{"formula": "radium magnesium chloride Ra2MgCl6", "sg": "Fm-3m, No. 225", "case": "gap: HSE06, wavelength: 589, thickness: 500", "xc": "r2SCAN+rVV10", "calculated Kane energy at the minimum direct band gap [eV]": 0.18}
{"formula": "Y2SiO4(CO3)", "sg": "P-1, No. 2", "expt.": "refractive index = 1.824 (iimoriite, at 589 nm, triclinic mineral)", "xc": "r2SCAN, of the electrons alone, at long wavelengths", "refractive index": 1.819, "Δn": 0.087}
{"formula": "LuPO4", "sg": "Cmcm", "expt.": "LuPO4 (I41/amd): density = 6.53 g/cm³", "xc": "r²SCAN", "calculated density [g/cm3]": 5.79, "formation energy ΔE_cp relative to the most competing phases [meV per atom]": 100, "cohesive energy [eV per atom]": 6.34}
{"formula": "ZrO(SO4) (zirconyl sulfate)", "sg": "P4/nmm, No. 129", "xc": "r²SCAN", "total (electronic + ionic) dielectric constant": 31}
{"formula": "NbP5O15", "sg": "C2", "xc": "r²SCAN", "optical dielectric constant": 2.75, "minimum optical vibrational frequency [cm^-1]": 47, "wavenumber of the highest vibrational mode at the Brillouin zone center with TO–LO splitting [cm^-1]": 1388, "Pekar factor 1/ε_∞ − 1/ε_0": 0.210}
{"formula": "lithium nickel germanide LiNiGe2", "sg": "Pbam, No. 55", "case": "wavelength: 800, thickness: 10", "xc": "r²SCAN", "b* (yellowness/blueness)": 3, "chroma C*": 4, "solar absorptance α_s (flat surface) [%]": 36, "visible light transmittance of a film 10 nm thick [%]": 21, "spectral bandwidth of optical hyperbolicity [eV]": 0.00, "800 nm reflectivity contrast between light polarizations [points]": 2}
{"formula": "Na-Au-In-Al compound Na2Au8InAl7", "sg": "P1, No. 1", "xc": "r²SCAN", "formation energy ΔE_cp relative to the most competing phases [meV per atom]": 92, "cohesive energy [eV per atom]": 3.54, "DOS(E_F) [per eV per atom]": 0.22}
{"formula": "potassium thallium niobium oxide KTlNb2O6", "sg": "R3m, No. 160", "xc": "r2SCAN, static, by perturbation theory", "powder-averaged static SHG coefficient [pm/V]": 17.43, "max. static d_eff (all polarizations parallel) [pm/V]": 22.77}